| compound | system | method | shortest bond from adsorbate H to surface Ni [Å] |
|---|---|---|---|
| AlH3(NMe3) adsorbed on bare NiAl(110) | coverage 1.08 per nm², intact | vdW-DF2 | 1.61 |